DFT results

vdW-DF-cx run on vulcanite (CuTe), isolated sheet, 3 layers finished: vacuum work function = 4.43 eV